Simulation summary

When Ca3ZnN2O (P4/mmm) is calculated with revM06, the theoretical smallest direct gap is 3.649 eV.

When Sn3ZnO4 (Amm2) is calculated with HSE06+D3, the theoretical smallest direct gap is 2.768 eV.

We ran DFT-r2SCAN on MgCdPbZnSe4 (I-4) (+1% uniaxial strain along [110]) and found that its theoretical smallest direct gap is 2.414 eV.

We ran HSEsol on CsAlSe2 (C2/c) and found that its theoretical smallest direct gap is 3.665 eV.

We ran DFT-r2SCAN on LiCuGa2Se2S2 (C2) (+1.2% biaxial strain in the (010) plane) and found that its theoretical smallest direct gap is 1.659 eV.

We ran DFT-PBEsol on GaAl2BN4 (I-42m) and found that its theoretical smallest direct gap is 2.980 eV.

We ran DFT-HSE06 on CsRb2TeF (P4/mmm) and found that its theoretical smallest direct gap is 2.958 eV.

We ran DFT (LDA) on ZnAl2SeTe3 (P1) (-1.5% uniaxial strain along [001]) and found that its theoretical smallest direct gap is 1.476 eV.

We ran DFT-HSE06 on Pb3SiO8 (Immm) and found that its theoretical smallest direct gap is 0.763 eV.

We ran HISS+SOC on In3GaP2Sb2 (Pmm2) and found that its theoretical smallest direct gap is 0.627 eV and its harmonic mean of the directional hole effective masses is 0.111 m_e.

We ran M06-SX on two-layer pseudowollastonite (monocalcium silicate) (+2.4% uniaxial strain along [001], other dimensions held) and found that its theoretical smallest direct gap is 6.731 eV.

We ran LDA+U on GeSiO4 (I-4) and found that its theoretical smallest direct gap is 4.919 eV.